Calculated properties

Li5Rh3O8 (space group No. 166)
functional: r²SCAN
net magnetization: 0.00 Bohr magnetons per atom

LaAlZrO5 (space group No. 2)
functional: r²SCAN
heat of formation: -3.61 eV per atom

Sr2In3N2 (space group No. 59)
functional: r²SCAN
largest local moment: 0.27 Bohr magnetons
magnetisation μ0M: 0.00 T
absolute spin polarisation at the Fermi level: 0.00 %

BeB2O4(11-1) surface (space group No. 7)
functional: r²SCAN
surface energy: 1.31 J m⁻²

Ag2Cd (space group No. 63), no spin
functional: r²SCAN+rVV10
V/N: 17.8 A^3/atom

AgV2O5 (space group No. 2)
functional: r²SCAN+U
remark: the magnetic order is undecided
net magnetization: 0.12 Bohr magnetons per atom

Cr2WSe5 (space group P-3)
functional: r²SCAN+rVV10
heat of formation: -0.68 eV per atom

Mg2InC (space group No. 8)
functional: r²SCAN
heat of formation: -0.05 eV per atom

Al6TaV3O16 (space group No. 2)
functional: HSE
heat of formation: -2.98 eV per atom

LaBN2 (space group P-1)
functional: HSE
calculated Eg: 3.22 eV

MgNiRuO4 (space group No. 74)
functional: r²SCAN+U
largest local moment: 1.65 Bohr magnetons
magnetisation μ0M: 0.00 T
FM stabilisation energy against the most favourable competing order: -47 meV per magnetic atom

Li4HgS3 (space group No. 38)
functional: HSEsol
V/N: 18.2 A^3/atom